Simulation summary

Crystal  Theory  Remark  Result
I41/amd ScPO4(110) on Fd-3m Ge(100)  r²SCAN+rVV10  -  ideal work of separation 0.422 J m⁻²; closest atomic contact across the interface 2.15 Å; interface dipole (ID) -0.0620 eV
apatite Ca5P3O12F(0001)/cubic SiC2N4(111) junction  r²SCAN+rVV10 with HSE06 band edges  -  VBO (film − the substrate) -0.634 eV; CBO (film − the substrate) 1.35 eV
zinc-blende beryllium telluride (110)/trigonal silica(10-10)  r²SCAN+rVV10  -  closest atomic contact across the interface 1.49 Å
hexagonal rhenium(0001)/pyrochlore lutetium stannate (110)  r²SCAN+rVV10  this method failed a lab check: work of separation  ideal work of separation 1.44 J m⁻²
orthorhombic RbO(001)/C-type lutetium oxide (110) junction  r²SCAN+rVV10 with HSE06 band edges  -  VBO (film − the substrate) 1.25 eV; CBO (film − the substrate) -0.968 eV
face-centered cubic silver(100)/L12 VIr3(100)  r²SCAN+rVV10  -  ideal work of separation 3.44 J m⁻²; closest atomic contact across the interface 2.67 Å; work function of the film minus that of the substrate -0.968 eV
amorphous Nd0.9Zr0.1O1.13N0.28/gallium nitride insulator-semiconductor interface  r2SCAN meta-GGA  a learned potential made the glass  gate insulator density ρ_ins 6.35 g cm⁻³; high-frequency dielectric constant of the insulator 4.69
tetragonal barium titanate (100)/cubic magnesium sulfide (100)  r²SCAN+rVV10  -  ideal work of separation 0.796 J m⁻²; closest atomic contact across the interface 2.09 Å; interface dipole (ID) -0.265 eV
hexagonal InGaO3(10-10)/orthorhombic barium zinc oxysulfide (110)  r²SCAN+rVV10  -  ideal work of separation 1.21 J m⁻²; closest atomic contact across the interface 1.90 Å; interface dipole (ID) 0.597 eV
cubic strontium fluoride (111)/rhombohedral alumina(0001) junction  r²SCAN+rVV10 with HSE06 band edges  -  VBO (film − the substrate) -2.11 eV; CBO (film − the substrate) -1.24 eV
polar orthorhombic hafnia-structured hafnium oxide (110) with a silver(111) overlayer  r²SCAN+rVV10  this method failed a lab check: a work of adhesion's change between two substrates  ideal work of separation 1.04 J m⁻²; effective work of adhesion min(W_sep, 2γ_metal) 1.04 J m⁻²; Young–Dupré contact angle 99.2 °
monoclinic molybdenum dioxide (100)/tetragonal CdZnTe2(100) [zincblende (110)]  r²SCAN+rVV10  -  closest atomic contact across the interface 2.24 Å; interface dipole (ID) 0.0426 eV